{"formula": "InGaZnO₄ (amorphous, low density, 4.75 g/cm³)", "case": "In atom (bonded to 5 O; 3.54 Å from the defect) at an O vacancy holding two H (charge +2; as one H on metal and a hydroxyl; the missing O was bonded to 1 In and 3 Zn; nearest metals Zn at 1.9 Å, In at 1.9 Å, Zn at 2.0 Å, Zn at 3.1 Å and Zn at 3.2 Å)", "xc": "HSE06 on r2SCAN geometries", "remark": "such values missed their lab check, which had only other elements; a learned potential made the glass", "quadrupole coupling C_Q of ¹¹⁵In [MHz]": 262}